| Formula | Case | Method | Remark | Initial-state ΔBE(O 1s) vs. the O mean in the defect-free film [eV] | O 1s binding energy shift in the initial-state approximation, relative to the same atom without the defect [eV] |
|---|---|---|---|---|---|
| InGaZnO4 quenched into the amorphous state at 3 K ps⁻¹ | O atom (bonded to 3 In; 3.71 Å from the defect) at interstitial H (charge -1; as a hydroxyl; nearest metals In at 2.5 Å, In at 2.5 Å, In at 2.7 Å, Zn at 2.8 Å and Zn at 2.8 Å) | r²SCAN | not checked against measurements; a learned potential made the glass; it may ionize in a larger cell; metals trap two of the electrons, and in HSE06 such forms are almost never as stable as charge +1; includes a lasting rearrangement of the glass; without the cell's charged background, about 0.2 eV higher per unit of positive charge; with the core hole its sign may differ | -0.36 | 0.15 |